Simulation summary

| compound | symmetry | case | functional | remark | surface energy [J/m2] |
|---|---|---|---|---|---|
| (001) AlFe6Si5 surface | Immm | 5.8 Å thick | PET-OMat-S (machine-learned potential) | - | 1.9 |
| (110) Ni3RuY4 surface | P4/mmm | 9.5 Å thick | DFT-PBEsol | - | 1.4 |
| (100) FeNi2Rh surface | I4/mmm | 8.9 Å thick | PET-OMat-S (machine-learned potential) | - | 2.3 |
| (001) B19′ NiTi surface | - | 9.3 Å thick | DFT (LDA) | doubtful: it includes the strain energy of another functional's geometry | 2.0 |
| (100) GeLaTi surface | P4/nmm | 4.1 Å thick | DFT-PBEsol | - | 1.3 |
| (110) Cu5Rh surface | P4/mmm | 11.0 Å thick | PET-MAD-S 1.6 (machine-learned potential) | - | 1.8 |
| (010) Hg3SSe2 surface | Cc | 6.4 Å thick | HSEsol | doubtful: it includes the strain energy of another functional's geometry | 0.3 |
| (0001) Au2Co3Ta2 surface | R-3m | 19.9 Å thick | DFT (r2SCAN) | doubtful: the cells may be in different spin or electronic states, so their differences needn't come from the stated change | 1.4 |
| (10-11) AlSi2Y surface | P-3m1 | 10.1 Å thick | MACE-MPA-0 (machine-learned potential) | - | 1.4 |
| (010) Mo4NbW surface | Cmm2 | 8.9 Å thick | HSE12s+SOC | doubtful: it includes the strain energy of another functional's geometry | 3.3 |
| (010) As2Sc3 surface | Pnma | 3.9 Å thick | DFT-PBEsol | - | 1.5 |
| (110) Ti2ZnZr3 surface | P4/mmm | 4.3 Å thick | DFT-PBEsol | - | 1.5 |
| (001) eta-AuSn4 surface | Ccce | 6.5 Å thick | SevenNet-l3i5 (machine-learned potential) | - | 0.3 |
| (001) FLaO3Se surface | P21/m | 13.4 Å thick | DFT (r2SCAN) | - | 0.6 |
| (100) BaIn2Te4 surface | P4/nbm | 12.7 Å thick | MS-PBEl | doubtful: it includes the strain energy of another functional's geometry | 0.1 |
| Na3ScBr6 | P-31c | (0001) surface, 6.5 Å film | DFT (r2SCAN) | doubtful: it includes the strain energy of another functional's geometry | 0.2 |
| SrAu2SiSe4 | I222 | (010) surface, 11.6 Å film | hybrid DFT (HSE06) | - | 0.3 |
| (001) Ruddlesden-Popper O4Sr2Ti surface | - | 12.5 Å thick | DFT-PBEsol | - | 0.7 |
| wurtzite AlAs | P63mc | (11-20) surface, 14.0 Å film | PET-OMAD-S (machine-learned potential) | - | 0.7 |
| (001) EuNiSi2 surface | Cmcm | 4.0 Å thick | DFT-PBEsol | not the ground state | 1.5 |
| (100) TlSe-type In0.5Ga0.5Te surface | - | 8.3 Å thick | HISS | doubtful: it includes the strain energy of another functional's geometry | 0.1 |
| (111) Cu3Ge surface | Pm-3m | 14.8 Å thick | DFT (LDA) | doubtful: it includes the strain energy of another functional's geometry | 1.4 |
| (11-20) CGeSi8 surface | R3m | 5.6 Å thick | DFT-PBEsol | - | 1.0 |
| RuNi5Al6 | Cmmm | (010) surface, 12.3 Å film | DFT (LDA) | doubtful: it includes the strain energy of another functional's geometry | 2.1 |
| Pt2AgZn2 | P4/mbm | (100) surface, 3.7 Å film | r2SCAN+SOC | - | 1.6 |
| (100) AlCrMn surface | I4mm | 7.1 Å thick | DFT-PBEsol | doubtful | 3.1 |
| (10-10) C3NbTi2 surface | P-3m1 | 13.3 Å thick | DFT (LDA) | doubtful: it includes the strain energy of another functional's geometry | 4.2 |
| Au7In6Sb2 | P-3m1 | (10-10) surface, 7.9 Å film | PET-OMAD-S (machine-learned potential) | - | 0.6 |
| RhSn4 | Ccce | (110) surface, 8.3 Å film | MS-PBEl | doubtful: it includes the strain energy of another functional's geometry | 0.7 |
| (101) Ba3Sr4 surface | I4/mmm | 14.2 Å thick | vdW-DF3-opt1 | doubtful: it includes the strain energy of another functional's geometry | 0.4 |
| (100) Cu2SnTe3 surface | Imm2 | 4.3 Å thick | r2SCAN+SOC | doubtful: it includes the strain energy of another functional's geometry | 0.3 |
| (11-20) Au3BaSi surface | R3m | 16.9 Å thick | r2SCAN+SOC | doubtful: it includes the strain energy of another functional's geometry | 0.8 |